Simulation summary

We ran detailed balance with unit sticking on r2SCAN+rVV10//rev-vdW-DF2 on adsorbed HCl on the Al/Cu-terminated (001) facet of the η2 phase of CuAl (lattice parameters a > c > b) (remark: the same calculation in rev-vdW-DF2 missed its lab check on binding energies) and found that its log10 of the desorption rate constant in s⁻¹ (200 °C) is 10.8, its log10 of the desorption rate constant in s⁻¹ (300 °C) is 11.4 and its log10 of the desorption rate constant in s⁻¹ (400 °C) is 11.8.

We ran r²SCAN on Hf0.5Zr0.5O2 with the monoclinic P21/c structure, Li acceptors on 6.25% of the cation sublattice, O-site vacancies (4.69%) providing charge compensation (stress-free, one quasi-random Hf15Zr15Li2O61 cell) and found that its mean static permittivity (at fixed strain) is 18.0, its lowest principal static permittivity (at fixed strain) is 15.6, its middle principal static permittivity (at fixed strain) is 18.8 and its highest principal static permittivity (at fixed strain) is 19.5.